Calculated properties

- InGaZnO₄ (amorphous, low density, 5.53 g/cm³), O atom (neighbours Zn at 1.95 Å (which has 4 O), In at 2.08 Å (5 O), In at 2.08 Å (5 O); 3.44 Å from the defect) at an O vacancy holding one H (charge 0; as H on metal; the missing O was bonded to 3 In and 1 Ga; nearest metals In at 1.9 Å, Zn at 2.1 Å, In at 2.3 Å, Ga at 3.0 Å and Ga at 3.5 Å): r2SCAN meta-GGA (remark: a learned potential made the glass; this form is never the stable one in HSE06) Ns↑ − Ns↓ in the atom's PAW sphere 0.006 electrons, spin-up minus spin-down p occupancy of the atom's PAW sphere 0.052 electrons